| Compound | System | Functional | Remark | Result |
|---|---|---|---|---|
| non-crystalline InGaZnO$_4$ | In atom (bonded to 5 O; to 4 O without the defect; 2.68 Å from the defect) at interstitial H (charge -1; as a hydroxyl; nearest metals In at 2.6 Å, Zn at 2.6 Å, Ga at 2.7 Å, In at 2.7 Å and In at 2.7 Å) | LAK on r2SCAN geometries | such values missed their lab check, which had only other elements; a learned potential made the glass; metals trap two of the electrons, and in HSE06 such forms are almost never as stable as charge +1; the sign means little, as η is near 1 | nuclear quadrupole interaction constant C_Q(¹¹⁵In) -229 MHz |
| amorphous mixed oxide of indium, gallium and zinc in the atomic proportions 4:1:1 | In atom (bonded to 6 O at 2.14 to 2.28 Å), non-defective cell, melt-quench realization 4 | r2SCAN with semicore states | such values missed their lab check, which had only other elements; a learned potential made the glass; the sign means little, as η is near 1 | nuclear quadrupole interaction constant C_Q(¹¹⁵In) -167 MHz |
| amorphous mixed oxide of indium, gallium and zinc in the atomic proportions 5:1:3 | In atom (bonded to 6 O at 2.08 to 2.47 Å), non-defective cell, melt-quench realization 1 | r²SCAN | such values missed their lab check, which had only other elements; a learned potential made the glass | nuclear quadrupole interaction constant C_Q(¹¹⁵In) 226 MHz; asymmetry parameter of the nuclear quadrupole interaction 0.83 |
| amorphous In-Ga-Zn oxide (In:Ga:Zn = 4:2:3) | In atom (bonded to 5 O; to 6 O without the defect; 2.48 Å from the defect) at an O vacancy holding one H (charge +1; as H on metal; the missing O was bonded to 3 In and 1 Zn; nearest metals In at 1.9 Å, Zn at 2.0 Å, In at 2.5 Å, In at 3.1 Å and Zn at 3.5 Å) | r²SCAN | such values missed their lab check, which had only other elements; a learned potential made the glass | nuclear quadrupole interaction constant C_Q(¹¹⁵In) 236 MHz; asymmetry parameter of the nuclear quadrupole interaction 0.55 |
| amorphous mixed oxide of indium, gallium and zinc in the atomic proportions 3:1:2 | In atom (bonded to 5 O and 1 H; to 6 O without the defect; 2.10 Å from the defect) at an O vacancy holding two H (charge 0; as two H on metals; the missing O was bonded to 2 In and 1 Ga; nearest metals In at 1.8 Å, Ga at 2.1 Å, In at 2.4 Å, Ga at 3.1 Å and Zn at 3.4 Å) | r²SCAN | such values missed their lab check, which had only other elements; a learned potential made the glass; includes a lasting rearrangement of the glass | nuclear quadrupole interaction constant C_Q(¹¹⁵In) -185 MHz; asymmetry parameter of the nuclear quadrupole interaction 0.79 |
| amorphous mixed oxide of indium, gallium and zinc in the atomic proportions 2:1:1 | In atom (neighbours O at 2.08, 2.15, 2.20, 2.24 and 2.26 Å; H at 1.84 Å; nearest metal Zn at 2.94 Å; 1.84 Å from the defect) at interstitial H (charge -1; as H on metal; nearest metals In at 1.8 Å, Zn at 1.9 Å, Zn at 1.9 Å, Zn at 2.3 Å and Ga at 3.2 Å) | HSE06 on r2SCAN geometries | such values missed their lab check, which had only other elements; a learned potential made the glass; usually not the lowest form at this charge | nuclear quadrupole interaction constant C_Q(¹¹⁵In) 225 MHz; asymmetry parameter of the nuclear quadrupole interaction 0.28 |
| amorphous In-Ga-Zn oxide (In:Ga:Zn = 5:1:6) | In atom (bonded to 5 O; 3.98 Å from the defect) (the higher in coupling of 2 such) at an O vacancy holding two H (charge 0; as two H on metals; the missing O was bonded to 3 In; nearest metals In at 2.0 Å, In at 2.4 Å, In at 2.5 Å, In at 2.6 Å and In at 3.1 Å) | LAK on r2SCAN geometries | such values missed their lab check, which had only other elements; a learned potential made the glass; includes a lasting rearrangement of the glass | nuclear quadrupole interaction constant C_Q(¹¹⁵In) 129 MHz |
| non-crystalline In$_2$O$_3$ | In atom (bonded to 6 O; to 5 O without the defect; 3.83 Å from the defect) at an O vacancy (charge 0; the missing O was bonded to 3 In; nearest metals In at 1.5 Å, In at 2.0 Å, In at 2.3 Å, In at 3.4 Å and In at 3.6 Å) | LAK on r2SCAN geometries | such values missed their lab check, which had only other elements; a learned potential made the glass; it may ionize in a larger cell | nuclear quadrupole interaction constant C_Q(¹¹⁵In) -189 MHz |